DFT results

crystal	space group	case	functional	result
HfAs2O7	P2_1/c, #14	-	r2SCAN	mass density 4.68 g/cm3; energy above the convex hull of competing phases -34 meV/atom; cohesive energy of the solid 5.28 eV per atom
LaCo8NiSi4	I4/mcm, #140	-	r2SCAN	bulk elastic modulus 191 GPa
KSc5O2	P-6m2, #187	-	r²SCAN, with faces that a learned potential relaxed and DFT didn't	5 nm particle formation energy from slabs optimized with a machine learning potential rather than DFT -1.331 eV per atom
Ti3PdSb7	Pnma, #62	-	r2SCAN	E_form -0.39 eV per atom
Y12Hf15N28	R-3m, #166	-	PBEsol	elastic shear modulus 151 GPa; elastic modulus 370 GPa
Hf3Os2Pd2	I4/mmm, #139	-	PBEsol	mass density 16.13 g/cm3; energy above the convex hull of competing phases 21 meV/atom; DOS at E_F 0.33 per eV per atom
Mg11PtW12O48	P2, #3	-	r²SCANh	E_form -2.53 eV per atom
UAl4C4	I4/m, #87	-	r2SCAN	bulk elastic modulus 171 GPa
Cs3In4B4N4	P-6m2, #187	-	r²SCAN+rVV10	volume per atom 26.2 Å3/atom
Cs2Mn4Se5	I4/m	-	r²SCAN+rVV10	bulk elastic modulus 24 GPa
CsMgAs	P4/nmm, #129	(0 0 1) surface plane	r²SCAN+rVV10	valence band maximum below the vacuum level 1.52 eV
Na3CaPt6B2	P6/mmm, #191	face: (0 0 1)	a learned potential, on slabs that it relaxed and DFT didn't	⟨γ⟩_Wulff (MLIP-relaxed slabs, not DFT-relaxed) 1.07 J/m^2; percentage area of the dominant form in the equilibrium habit, from slabs optimised with a machine-learned interatomic potential and not DFT 31 %; flatness of the Wulff construction from slabs optimized with a machine-learned interatomic potential and not with DFT 1.88; Wulff shape elongation (MLIP-relaxed slabs, no DFT relaxation) 1; Wulff particle sphericity Ψ (surface slabs relaxed by a machine-learning force field, not DFT) 0.90; proportion of the equilibrium habit covered by {001} faces, based on MLP-relaxed slabs without DFT re-relaxation 30 %
TlLa2O2	I4/mmm, #139	-	r2SCAN	E_form -2.66 eV per atom
Zn12AuHf11O36	P1, #1	-	HSE06	mass density 8.42 g/cm3; energy above the convex hull of competing phases 103 meV/atom
LiZn2GaO4	Pmn2_1, #31	(1 1 0) surface plane, slab: large	the study of adsorption in HSE06+D4 (starting from r²SCAN's structures)	adsorption energy E_ads of OH calculated using HSE06 with the D4 dispersion correction 1.88 eV
Na8Mg9Al6SiP16	P1, #1	-	r2SCAN	E_form -0.77 eV per atom